{"compound": "TaSrSe2", "space_group": "P-6m2", "method": "DFT (LDA)", "remark": "doubtful: it includes the strain energy of another functional's geometry", "E_f [eV per atom]": -0.75}